Calculated properties

Nb6Pd7 (R-3m) / r2SCAN / computed band gap 0.00 eV
ZnIn2GeN4 (I-42m), interstitial Cd / r2SCAN / change of the cell's net moment with one Cd atom added 0.00 μB
La₃BiO₆ (Ia3̄) / r2SCAN / electron self-trapping energy 0.85 eV / depth of the self-trapped electron's level 2.40 eV / self-trapping energy of an electron on a metal or metalloid 0.85 eV
C14 YRu₂, (101̄3)-oriented surface / r2SCAN+rVV10 / surface energy 2.30 J/m²
Si₃P₄ (I4̄2m), (100)-oriented surface / r2SCAN / surface energy 0.96 J/m²
ZrTiMo (I4mm) / r2SCAN / density 7.04 g/cm³ / energy above competing phases 92 meV/atom / cohesive energy 5.32 eV/atom / states at Fermi level 1.01 per eV per atom
Sc2TeO6 (P321) / r2SCAN+rVV10 / bulk modulus 171 GPa
Ca₂LaIr (Pnma), (010)-oriented surface / r2SCAN+rVV10 / surface energy 0.69 J/m²
BaPd2Sb (Pnma) / r2SCAN / formation energy -0.83 eV per atom
KNb6S8 (P-3) / r2SCAN / volume 18.4 Å³ per atom
Mg2Ti5C3 (R-3m) / RPA on RPBE's orbitals, for r2SCAN's lowest face / surface energy by the RPA 1.48 J/m²
K₂Ti₄O₉ (C2/m), (100)-oriented surface / r2SCAN+rVV10 / surface energy 0.45 J/m²
Bi₂Mg₄O₉ (P3̄c1), Cu_Mg / the study of a defect (r2SCAN, against HSE06's band edges) / defect's formation energy in mid-gap, under the growth that favours it 0.10 eV
Zn₁₅FeHf₁₆O₄₈ (P1) / r2SCAN / computed band gap 1.29 eV
GeSi₂O₆ (C2) / r2SCAN / mean surface energy of the equilibrium shape 0.97 J/m² / share of the equilibrium shape on its main form of face 50 % / flatness of the equilibrium shape 2.35
GdZrNi2As2 (P-3m1) / r2SCAN / shear modulus 68 GPa / Young's modulus 175 GPa
MgAg₂Zn (Fm3̄m) / r2SCAN+rVV10 / formation energy -0.13 eV per atom
Ca₂Cu₄GaSi₃ (P4mm) / r2SCAN / bulk modulus 95 GPa
SrHfO3 (Pnma), (121) surface / the study of adsorption in HSE06 (starting from r2SCAN's structures) / adsorption energy of H by HSE06 0.666 eV
Cs₂ZnSnTe₄ (I4̄2m), start: r²SCAN / GW (G0W0@r2SCAN) / computed band gap 2.02 eV
Ta₆Nb₃Te₂S₃ (P2₁/m) / r2SCAN / net magnetic moment 0.00 μB per atom
Ag8Bi7NbF32 (I4/mmm) / r2SCAN0 / computed band gap 2.58 eV
LaTeCl (Pnma) / r2SCAN+rVV10 / bulk modulus 62 GPa
Pd15WSe32 (P-1) / r2SCAN / largest atomic moment 1.40 μB / magnetisation 0.00 T / size of the spin polarisation at Fermi level 0.00 % / lead of parallel spins over the best other order -5 meV per magnetic atom